We ran r²SCAN+rVV10 on tetragonal CuBaSe2 (space group P4/nmm, no. 129) and found that its CIELAB b* (+ yellow, − blue) is -7. When BaAlF6 (space group R-3m) is calculated with r²SCAN, the CIELAB red-green coordinate a* is 8, the CIELAB b* (+ yellow, − blue) is -11 and the CIE 1976 a,b chroma is 14. When tetragonal AmOCl (space group P4/nmm, no. 129) is calculated with r²SCAN, the CIE 1976 a,b chroma is 4. We ran r²SCAN on cubic Ni16Mn6As7 (space group Fm-3m, no. 225) and found that its CIELAB red-green coordinate a* is 3. We ran r²SCAN on Mg2Pd (space group Fd-3m) and found that its CIELAB b* (+ yellow, − blue) is 8. We ran r²SCAN on NbPd6In (space group P4/mmm) and found that its CIELAB b* (+ yellow, − blue) is 3. When CaCePt4 (space group F-43m) is calculated with r²SCAN, the CIELAB b* (+ yellow, − blue) is 2 and the CIE 1976 a,b chroma is 4. When cubic Ir2Bi2O7 (space group Fd-3m, no. 227) is calculated with r²SCAN, the CIELAB red-green coordinate a* is -1. We ran r²SCAN on FeNiAl2 (space group P4/mmm) and found that its CIELAB b* (+ yellow, − blue) is 8 and its CIE 1976 a,b chroma is 8. We ran r²SCAN on cubic Ir2Ca2O7 (space group Fd-3m, no. 227) and found that its colour parameter L* is 36, its CIELAB red-green coordinate a* is 29, its CIELAB b* (+ yellow, − blue) is 2 and its CIE 1976 a,b chroma is 29. When monoclinic CuAcLaS4 (space group P21/m, no. 11) is calculated with r²SCAN, the CIELAB red-green coordinate a* is -2. When monoclinic CuRhLa2 (space group P21/m, no. 11) is calculated with r²SCAN, the CIELAB b* (+ yellow, − blue) is 1. We ran r²SCAN on tetragonal AlFe6Si (space group P4/mmm, no. 123) and found that its CIELAB b* (+ yellow, − blue) is 0.00. When tetragonal Co4Mn3Ge (space group I4/mmm, no. 139) is calculated with r²SCAN, the CIELAB red-green coordinate a* is -6, the CIELAB b* (+ yellow, − blue) is -5 and the CIE 1976 a,b chroma is 8. We ran r²SCAN on tetragonal FeRh2Sb (space group I4/mmm, no. 139) and found that its CIELAB b* (+ yellow, − blue) is 1. When tetragonal ordered RuGa0.2Al0.8 (space group P4/mmm, no. 123) is calculated with r²SCAN, the CIELAB b* (+ yellow, − blue) is -8. When LaRu2Ga2C (space group P4/mmm) is calculated with r²SCAN, the CIE 1976 a,b chroma is 5. When cattierite (CoS2) is calculated with r²SCAN, the CIELAB red-green coordinate a* is 1, the CIELAB b* (+ yellow, − blue) is -3 and the CIE 1976 a,b chroma is 3. When TlNi2S2 (space group I4/mmm) is calculated with r²SCAN, the CIELAB b* (+ yellow, − blue) is 6. We ran r²SCAN on orthorhombic Pt3Ge2 (space group Pnma, no. 62) and found that its CIELAB b* (+ yellow, − blue) is 3. We ran r²SCAN on Zr2Co21B6 (space group Fm-3m) and found that its CIELAB red-green coordinate a* is -2. We ran r²SCAN on hexagonal Pd7B3 (space group P63mc, no. 186) and found that its CIELAB b* (+ yellow, − blue) is 5. We ran r²SCAN on ThCr2Si2-type Ir2TbSi2 and found that its CIE 1976 a,b chroma is 5. We ran r²SCAN on tetragonal Al4RuCo3 (space group P4/mmm, no. 123) and found that its CIELAB b* (+ yellow, − blue) is 9 and its CIE 1976 a,b chroma is 9. When cubic Cm (space group Fm-3m, no. 225) is calculated with r²SCAN, the CIELAB b* (+ yellow, − blue) is 4 and the CIE 1976 a,b chroma is 4. We ran r²SCAN on HoNi2Ge2 (space group I4/mmm) and found that its CIELAB red-green coordinate a* is 2. We ran r²SCAN on ErNi2Ge2 (space group I4/mmm) and found that its CIELAB red-green coordinate a* is 3 and its CIELAB b* (+ yellow, − blue) is -2.